DFT results

crystal & space group & case & observed & functional & remark & result \\
\hline
GeTiO₃ & P4mm, #99 & - & - & DFT-HSE06 & - & theoretical energy gap 2.88 eV \\
Y-Ru-Sn compound Y₃Ru₂Sn & P4/mmm, #123 & - & - & DFT-HSE06 & - & K0 96 GPa \\
Ca-Ir-In compound CaIr₂In₂ & I4/mmm, #139 & under uniaxial strain of +3% in the [001] direction, other dimensions fixed & - & WC & - & electronic DOS in a window of about ±0.2 eV centered on the Fermi energy 0.480 states/eV per atom \\
alpha-iron & - & biaxial ε∥ = +2%, (110) plane & unstrained Fe (Im-3m): saturation moment per atom = 2.22 μB (from saturation magnetisation) & DFT (LDA) & - & magnetic moment 2.05 μB/atom \\
Ca-Co-Sn compound CaCo₂Sn₂ & I4/mmm, #139 & - & - & PET-OMat-S (machine-learned potential) & - & polycrystalline shear modulus in the Voigt-Reuss-Hill approximation 28.11 GPa; aggregate Young's modulus Y (VRH) 74.72 GPa; elastic stiffness constant C11 109.7 GPa; elastic stiffness constant C12 43.57 GPa; elastic stiffness constant C13 59.03 GPa; elastic stiffness constant C33 117.1 GPa \\
Zr4PdPtNi2Si4 & Pm & - & - & PBEsol+DMFT & - & long-time d-shell moment in the paramagnet (maximum over sites) 0.021 μB; largest instantaneous d-shell moment m_inst 1.024 μB \\
In₂Ga₃AlAs₆ (indium gallium aluminum arsenide) & C222, #21 & - & - & DFT (LDA) & doubtful: the gap is so narrow that the bands may be crossed or inverted & theoretical min. direct gap 0.101 eV \\
Ta-Nb-Co compound TaNbCo₆ & Pmm2, #25 & - & - & DFT-r2SCAN & - & V/N 12.3 Å3/atom \\
Pt3CuGe6 & R-3m & +3% uniaxial strain along [0001] & - & DFT (LDA) & - & electronic DOS in a window of about ±0.2 eV centered on the Fermi energy 0.354 states/eV per atom \\
MgMnSe₂ (magnesium manganese selenide) & P4̄m2, #115 & - & - & PBEsol+SOC & - & maximum local spin moment 4.276 μB; largest magnitude of the atomic orbital moment μL 0.012 μB \\
TiTa₂Si₂C₅ & P3m1, #156 & - & - & DFT-r2SCAN & - & theoretical energy gap 0.00 eV \\
Ba-Sr-Pb compound BaSrPb & P4/nmm, #129 & keeping the BaCaPb lattice & - & DFT-PBEsol & - & K0 31 GPa \\
Fe3Pd2Ni & C2/m & at 9 GPa & - & DFT-PBEsol & - & magnetic moment 1.58 μB/atom \\
Pb₂Cs₂STe₂ & C2/m, #12 & - & - & CAM-B3LYP & - & theoretical min. direct gap 4.006 eV \\
Hf-Zr-Ga-Bi compound Hf₃Zr₃GaBi₂ & P6̄2m, #189 & biaxial ε∥ = +4.5%, (112̄0) plane & - & DFT-r2SCAN & - & (112̄0) out-of-plane strain -3.165 % \\
Mg-Au compound MgAu₈ & I4/mmm, #139 & - & - & DFT-r2SCAN & - & electronic DOS in a window of about ±0.2 eV centered on the Fermi energy 0.311 states/eV per atom \\
TaNb2Ni2Al7 & Cm & +2% biaxial strain in the (100) plane, other dimensions held & - & DFT-r2SCAN & - & average nearest-neighbor distance ⟨dNN⟩ 2.663 angstrom; shortest Al–neighbor distance in the first coordination shell 2.596 angstrom; maximum first-shell Al–neighbour separation r_max 3.060 angstrom \\
Co-Au-Sn compound Co₃AuSn₆ & R3̄m, #166 & - & - & DFT-r2SCAN & - & electronic DOS in a window of about ±0.2 eV centered on the Fermi energy 0.511 states/eV per atom \\
Ti-Nb compound TiNb₆ & I4/mmm, #139 & - & - & DFT-r2SCAN & - & V/N 17.8 Å3/atom \\
Ni-Cu compound Ni₃Cu₄ & R3m, #160 & - & - & PET-OMat-S (machine-learned potential) & without LO-TO splitting & highest-frequency Γ mode without LO–TO splitting 283 cm-1 \\
C₁₂H₈N₂O₄ & P1̄, #2 & at p = 2 GPa & - & HSE06+D3 & - & electron effective mass m* 0.88 m_e \\
Ag-Rh-Co-Al compound AgRh₂CoAl₄ & R3̄m, #166 & - & - & LAK & doubtful: it includes the strain energy of another functional's geometry & E_f -0.54 eV per atom \\
NiO₂ (nickel dioxide) & P6₃mc, #186 & - & - & rVV10 & - & polycrystalline shear modulus in the Voigt-Reuss-Hill approximation 44.96 GPa; aggregate Young's modulus Y (VRH) 113.7 GPa; elastic stiffness constant C11 335.7 GPa; elastic stiffness constant C12 87.59 GPa; elastic stiffness constant C13 25.71 GPa \\
Ca₂BiI (calcium bismuth iodide) & P3m1, #156 & - & - & PET-OMat-S+D3(BJ) (machine-learned potential) & - & E_f -1.21 eV per atom \\